Computed values

1. ordered K0.5Li0.5NH2 [Pnma]: r²SCAN+rVV10 hole effective mass along the b axis 0.85 m_0, hole effective mass along [001] 20 m_0
2. C16H10BrNO2 [P-1]: r²SCAN+rVV10 m* of holes at 9° from the normal to (100) 5.7 m_0, effective hole mass along a direction 18 degrees from the crystallographic b axis 15 m_0, hole effective mass at 18° from the normal to the ab plane 40 m_0